First-principles data

[r²SCAN+D4] orthorhombic Mg2InPN4 (Pmn2_1): softest optical mode frequency at q = 0 (negative if unstable) = 111.4 1/cm, mean high-frequency relative permittivity = 4.672, orientationally averaged refractive index in the long-wavelength limit = 2.162